Computed values

Formula, Theory, Remark, Standard deviation of the (+2/0) charge transition level across sites at the top of the valence band [eV], std. dev. over VBM sites of the (+2/0) CTL above the VBM [eV]
self-trapped holes (a peroxide at charge +2) in amorphous Ga-Zn oxide (Ga:Zn = 2:1), HSE, "a learned potential made the glass; not checked against measurements, and a related check on crystals missed", 0.16, 0.21